{"compound": "SiO2-covered Si(001) (model #4)", "system": "O atom (bonded to 2 Si at 1.63 to 1.64 Å with an angle of 138°; 3.4 Å from the defect's centre; 0.1 Å into the Si from the interface) at a Si dangling bond (backed by three Si, a centre of the Pb family) (charge -1; 1.1 Å into the Si from the interface) in a stack", "method": "HSE06 ΔSCF", "remark": "atoms' shifts narrowly missed their lab check; one small model of the interface", "ΔBE (O 1s, same atom, with defect minus without) [eV]": -0.80}
{"compound": "beta-Ga2O3", "space_group": "C2/m", "system": "Nb on Ga's site, octahedral Ga site, charge +2, no free-carrier scattering, 1e20 defects/cm³, averaged over directions", "method": "HSE06 (partly with r²SCAN force constants) + T-matrix and Boltzmann transport", "remark": "the same calculation in r2SCAN missed its lab check on dopants that give free carriers; the defect's scattering is probably a little low", "κ_L (300 K, defect IFC perturbation only) [W/m-K]": 13.7}
{"compound": "NH2- and NH-covered beta-phase Si3N4(0001) (6.0 and 6.0 per nm², respectively)", "system": "surface N atom (bonded to 3 H and Si; donating an H bond to N, donating 2 H bonds to O; level with the adsorbate-free surface's top heavy atom) beside reacted acetylacetone (enol) (split into C5H7O2 (with no bond to the surface) and H (on N)), adsorbed at an areal density of 0.67/nm²", "method": "HSE06 ΔSCF on r²SCAN+rVV10 geometries", "remark": "its lab check passed, but had no case like this; other products may be lower", "N 1s binding energy (referenced to the vacuum level of the adsorbate-free surface, calibrated to one measured line) [eV]": 403.73, "E_B(N 1s) − E_B(substrate N 1s) [eV]": 3.29}
{"compound": "diamond-cubic germanium", "system": "vanadium at a substitutional site, q = -1, S = 2/2, without phonon–carrier scattering, n_def = 1×10²⁰ cm⁻³", "method": "PBEsol (partly with r²SCAN force constants) + T-matrix and Boltzmann transport", "remark": "the same calculation in r2SCAN missed its lab check on dopants that give free carriers; leaves out scattering by the defect's spin or reorientation; from a small supercell, whose images affect the defect strongly; the host's gap nearly or wholly closes in this functional", "mean rate of pure mass-difference scattering of phonons by defects at 0.5 THz [ns⁻¹]": 0.0012, "mean rate of pure mass-difference scattering of phonons by defects at 1 THz [ns⁻¹]": 0.022, "mean rate of pure mass-difference scattering of phonons by defects at 1.5 THz [ns⁻¹]": 0.18, "mean rate of pure mass-difference scattering of phonons by defects at 2 THz [ns⁻¹]": 1.4, "mean rate of pure mass-difference scattering of phonons by defects at 3 THz [ns⁻¹]": 4.1, "mean rate of pure mass-difference scattering of phonons by defects at 4 THz [ns⁻¹]": 0.86}
{"compound": "clean Si(111)-2×2 with adatoms", "system": "band of the Si-Si stretch of SiH3 bonded to Si (mixed with the motion of the slab's own bonds; 2 modes per cell) at the reacting site after the step Si2H6(g) → SiH3* + SiH3* (at an adatom and the nearest rest atom (bare Si and bare Si)), A_cell = 1.5 nm²", "method": "r²SCAN+rVV10", "remark": "the product may have lower forms", "d_avg of the bonds involved in the stretching mode [Å]": 2.346, "Cartesian spring constant between the bonded atoms along the internuclear axis [eV/Å²]": 8.8}
{"compound": "Pd adatom on freestanding 1H-MoS2 (monolayer) with one Mo atom substituted by Nb", "method": "RPBE on r²SCAN+rVV10 geometries", "remark": "not checked against measurements", "out-of-plane migration barrier through the layer from the landing site [eV]": 5.48}
{"compound": "HfO2 (Pca2₁)", "system": "(001) film, +1% biaxial strain, homogeneous switching via the tetragonal phase", "method": "r2SCAN", "remark": "not checked against measurements", "polarization switching barrier [meV per formula unit]": 85.0, "P_s along c (ΔP/2) [μC/cm²]": 48.4}
{"compound": "amorphous InGaZnO4", "system": "In atom (bonded to 5 O; 3.88 Å from the defect) at interstitial H (charge -1; as H on metal; nearest metals Ga at 1.6 Å, Zn at 1.8 Å, Ga at 2.9 Å, In at 3.0 Å and Ga at 3.2 Å)", "method": "r2SCAN", "remark": "such values missed their lab check, which had only other elements; a learned potential made the glass; usually not the lowest form at this charge", "nuclear quadrupole interaction constant C_Q(¹¹⁵In) [MHz]": 267, "quadrupolar asymmetry parameter η_Q": 0.68}
{"compound": "gas-phase dissociation Me2C=CH2⁺ → CH3C(CH)CH3 + H⁺", "system": "parent molecule: isobutene", "method": "ωB97M-V//ωB97X-D3(BJ)", "remark": "not checked against measurements", "ΔE of dissociation at 0 K [eV]": 9.32}
{"compound": "wurtzite-phase AlN(0001) layer between two platinum (110) contacts held at the same potential", "system": "8 cation planes thick, fcc Pt strained to fit the film, abrupt single-domain model, at the interface that the polarization points away from", "method": "r²SCAN+rVV10", "remark": "not checked against measurements; an electrode reconstructed", "N_contacts/A for N(film)–Pt(electrode) [per nm²]": 12.0, "shortest distance from a film nitrogen atom to an electrode platinum atom [Å]": 2.05, "mean interfacial bond length between film N and electrode Pt [Å]": 2.14, "N_contacts/A for Al(film)–Pt(electrode) [per nm²]": 12.0, "shortest distance from a film aluminum atom to an electrode platinum atom [Å]": 2.58, "mean interfacial bond length between film Al and electrode Pt [Å]": 2.87}
{"compound": "vacancy-compensated Gd-doped Hf0.5Zr0.5O2 (monoclinic, P21/c) with 12.5% Gd on cation sites and 3.12% vacancies on O sites", "system": "lattice-matched to the polar phase's (111) plane under +2% biaxial strain, own minimum-energy orientation, cation disorder from a single Hf14Zr14Gd4O62 SQS", "method": "r²SCAN+rVV10", "remark": "not checked against measurements", "mean static relative permittivity at constant strain": 19.4, "out-of-plane static permittivity at fixed strain, long axis about 55° and twofold axis about 55° from the film normal, with the normal inside the obtuse monoclinic angle": 19.8, "one third of the trace of the optical dielectric tensor": 4.73, "lowest principal static κ at fixed strain": 17.1, "intermediate principal low-frequency dielectric constant at constant strain, ionic plus electronic": 20.0, "largest principal static dielectric constant at fixed strain": 21.2}
{"compound": "trigonal Te", "space_group": "P3121", "system": "Se on Te's site", "method": "HSE06", "remark": "this method missed its lab check", "only stable charge state [e]": 0.00}
{"compound": "gaseous ZrCl2", "system": "name: zirconium dichloride", "method": "PBE0-D3(BJ)//ωB97X-D3(BJ)", "remark": "not checked against measurements", "adiabatic ionization energy [eV]": 7.22, "EA_v [eV]": 1.21, "adiabatic electron affinity [eV]": 1.27, "VDE of the anion [eV]": 1.34}
{"compound": "aqueous Ge-O scission with the HF/H3O⁺ pair as the etchant (GeCl(OH)2-OGeH3 cluster for GeO2)", "system": "associative reaction path, 1 M etchant as a preformed complex, 3 added explicit waters", "method": "LC-ωPBE-D3(BJ)/SMD//B3LYP-D4", "remark": "this method missed its lab check; the change with temperature is unreliable", "log10 of the Eyring rate constant per bond (s⁻¹) at 80 °C and 1 M preassociated etchant": 4.6}
{"compound": "cyclo-CH(CH2CH3)CH2CH2CH2CH2CH2 adsorbed on Ru(0001)", "method": "rev-vdW-DF2", "r_max(C–C), adsorbate-internal bonds [Å]": 1.53, "d_C–H of the adsorbed species [Å]": 1.14}
{"compound": "amorphous In-Ga-Zn oxide (In:Ga:Zn = 1:3:2)", "system": "O atom (bonded to 1 In, 1 Ga and 1 Zn; 2.94 Å from the defect) at an O vacancy holding one H (charge -1; as H on metal; the missing O was bonded to 2 In, 1 Ga and 1 Zn; nearest metals Ga at 1.8 Å, In at 1.9 Å, Zn at 2.6 Å, In at 3.0 Å and Ga at 3.6 Å)", "method": "r2SCAN", "remark": "such values missed their lab check; a learned potential made the glass; it may ionize in a larger cell; metals trap two of the electrons, and in HSE06 such forms are almost never as stable as charge +1", "¹⁷O NMR quadrupolar coupling parameter C_Q [MHz]": 5.00, "quadrupolar asymmetry parameter η_Q": 0.70}
{"compound": "2H-MoTe2", "space_group": "P63/mmc", "system": "interstitial Zn, with the pure elements as reservoirs", "method": "rev-vdW-DF2 with HSE06 band edges", "remark": "a lower state may be missing; not checked against measurements", "formation energy with the Fermi level at midgap [eV]": 1.29, "stable charge state q at midgap E_F [e]": 1}
{"compound": "polar o-phase of ZrO2 (Pca2_1) with Ge substituting 6.25% of the cations and 3.12% of the O sites left vacant without charge compensation", "system": "zero stress, one Zr30Ge2O62 special quasirandom structure (SQS)", "method": "r²SCAN+rVV10", "mean Bader net atomic charge on germanium [e]": 1.34, "mean Bader net atomic charge on zirconium [e]": 2.68, "mean Bader net atomic charge on oxygen [e]": -1.34}
{"compound": "gas-phase ion-pair formation e⁻ + MeNH2 → CH2NH2⁺ + H⁻ + e⁻", "system": "parent molecule: methylamine", "method": "CCSD(T)//ωB97X-D3(BJ)", "remark": "not checked against measurements", "thermodynamic threshold (T = 0 K) [eV]": 9.44}
{"compound": "Mg at the coincidence interface of Al(111) with Ti-terminated TiN(111)", "system": "one solute atom per 0.90 nm², matched at 13:12 surface cells, rotated by 16.1°, TiN strained by -1.7% and -1.7%", "method": "RPBE", "remark": "the same calculation in r2SCAN missed its lab check; an idealized interface, with no sites tried inside the TiN; the fracture surfaces are metastable; the conductor would break within itself first", "solute-induced change in the work of separation per solute atom in the Rice-Wang model, solute on the Al side after fracture (negative = embrittling) [eV]": -0.63}
{"compound": "amorphous SiO2 with 4.1 OH per 100 Å² of surface", "system": "reaction O-[C3H9Si]* + Ru(dmpd)2 → O-Ru(dmpd)* + [C3H9Si]dmpd (Ru(dmpd)2 = bis(2,4-dimethylpentadienyl)ruthenium) at a full inhibitor layer of (dimethylamino)trimethylsilane (bound by SiMe3(NMe2) + H* → SiC3H9* + C2H7N; 2.8 per nm²), less one molecule per cell,, 1.45 nm² supercell, gas pressure 10 Pa", "method": "transition-state theory on rev-vdW-DF2//r²SCAN+rVV10", "remark": "not checked against measurements; from a constrained structure, not a true saddle; one patch of a glass that a learned potential made; the final products' energy is unknown; the slab has a lower form; with estimated vibrations", "log₁₀ of the net reaction rate per surface site (s⁻¹) at 150 °C, side reactions ignored": -28.8, "log₁₀ of the net reaction rate per surface site (s⁻¹) at 250 °C, side reactions ignored": -23.5, "log₁₀ of the net reaction rate per surface site (s⁻¹) at 350 °C, side reactions ignored": -19.9}
{"compound": "GaAs (F-43m) with Si on 1.56% of the As sites (3.4×10²⁰ cm⁻³)", "system": "periodic array of neutral dopants, at the undoped r2SCAN lattice, no spin-orbit coupling", "method": "LAK on r²SCAN geometries", "remark": "not checked against measurements", "number of valence-band holes per acceptor": 1}
{"compound": "wurtzite cadmium selenide", "space_group": "P6_3mc", "system": "Fe_Cd defect", "method": "r²SCAN+rVV10", "Bader charge on Fe for defect charge state q = +1 [e]": 1.14, "Bader charge on Fe for defect charge state q = 0 [e]": 0.99}
{"compound": "reaction 2 RuH2(PF3)4(g) + 3 SiH4(g) → Ru2Si3(s) + 8 PF3(g) + 8 H2(g)", "method": "RPBE//rev-vdW-DF2", "remark": "this method missed its lab check, putting depositions too far uphill", "reaction energy (electronic) [eV]": 0.34, "Δ_rG at 200 °C, p_i = 1 bar for every gas [eV]": -7.52, "Δ_rG at 300 °C, p_i = 1 bar for every gas [eV]": -9.00, "Δ_rG at 400 °C, p_i = 1 bar for every gas [eV]": -10.47}